r2SCAN run on orthorhombic TaPt2 (Pnma), (001) slab, film thickness 12.8 Å finished: nearest-neighbor distance averaged over all atoms = 2.645 Å, extent of the slab's atomic coordinates along the surface normal = 11.44 Å, minimum interatomic distance = 2.586 Å
r2SCAN run on monoclinic Ti2TaMo6 (C2/m), (100) slab, film thickness 7.7 Å finished: nearest-neighbor distance averaged over all atoms = 2.594 Å, extent of the slab's atomic coordinates along the surface normal = 6.182 Å, minimum interatomic distance = 2.516 Å
r2SCAN run on WMo2AlN4 (P3m1), (11-20) surface, 5.9 Å film finished: nearest-neighbor distance averaged over all atoms = 1.925 Å, extent of the slab's atomic coordinates along the surface normal = 4.935 Å, minimum interatomic distance = 1.813 Å
r2SCAN+D3(BJ) run on monoclinic W2Mo3Se10 (Cm), 2D sheet, number of layers: 2 finished: nearest-neighbor distance averaged over all atoms = 2.525 Å, separation of the outermost nuclei along the surface normal = 9.857 Å, average interlayer spacing = 6.534 Å
r2SCAN run on orthorhombic silver gallium oxide (Pna2_1), (100) slab, film thickness 8.2 Å finished: nearest-neighbor distance averaged over all atoms = 1.902 Å, extent of the slab's atomic coordinates along the surface normal = 6.997 Å, minimum interatomic distance = 1.773 Å
HSE06 run on orthorhombic Sr2CdO3 (Immm), (001) slab, film thickness 10.4 Å finished: nearest-neighbor distance averaged over all atoms = 2.376 Å, extent of the slab's atomic coordinates along the surface normal = 8.530 Å, minimum interatomic distance = 2.271 Å
r2SCAN run on tetragonal LaTi2Ga4 (I4/mmm), (100) slab, film thickness 13.7 Å finished: nearest-neighbor distance averaged over all atoms = 2.722 Å, extent of the slab's atomic coordinates along the surface normal = 12.77 Å, minimum interatomic distance = 2.610 Å
PBEsol run on monoclinic RhCo (C2/m), (001) slab, film thickness 17.3 Å finished: nearest-neighbor distance averaged over all atoms = 2.501 Å, extent of the slab's atomic coordinates along the surface normal = 15.98 Å, minimum interatomic distance = 2.454 Å
r2SCAN run on monoclinic Ga2AlNAs2 (Cm), (010) slab, film thickness 3.7 Å finished: nearest-neighbor distance averaged over all atoms = 2.022 Å, extent of the slab's atomic coordinates along the surface normal = 2.890 Å, minimum interatomic distance = 1.810 Å
r2SCAN run on cubic MgGa3 (Pm-3m), (111) slab, film thickness 4.8 Å finished: nearest-neighbor distance averaged over all atoms = 2.893 Å, extent of the slab's atomic coordinates along the surface normal = 2.529 Å, minimum interatomic distance = 2.882 Å
r2SCAN run on LiBaAlF6 (P312), (11-20) surface, 5.1 Å film finished: nearest-neighbor distance averaged over all atoms = 1.830 Å, extent of the slab's atomic coordinates along the surface normal = 4.782 Å, minimum interatomic distance = 1.714 Å
PBEsol run on tetragonal Pd3Ni (I4/mmm), (100) slab, film thickness 7.6 Å finished: nearest-neighbor distance averaged over all atoms = 2.600 Å, extent of the slab's atomic coordinates along the surface normal = 5.718 Å, minimum interatomic distance = 2.549 Å
r2SCAN run on triclinic CrAu8Ag2 (P-1), (010) slab, film thickness 9.8 Å (remark: not the ground state) finished: nearest-neighbor distance averaged over all atoms = 2.795 Å, extent of the slab's atomic coordinates along the surface normal = 8.964 Å, minimum interatomic distance = 2.723 Å
PBEsol run on CsNaZnS2, (001) slab, approximately 8 Å thick, indexed in the ordered unit cell, with Te on the outermost S sites finished: nearest-neighbor distance averaged over all atoms = 2.648 Å, separation of the outermost nuclei along the surface normal = 8.278 Å, shortest interatomic distance between a substituted site and the remainder of the film = 2.478 Å
r2SCAN run on hexagonal BaRh2In (P6_3/mmc), (10-10) slab, film thickness 4.0 Å finished: nearest-neighbor distance averaged over all atoms = 2.679 Å, extent of the slab's atomic coordinates along the surface normal = 3.753 Å, minimum interatomic distance = 2.658 Å
r2SCAN run on monoclinic ZrTiNbN3 (C2/c), (010) slab, film thickness 4.7 Å finished: nearest-neighbor distance averaged over all atoms = 2.102 Å, extent of the slab's atomic coordinates along the surface normal = 3.069 Å, minimum interatomic distance = 2.002 Å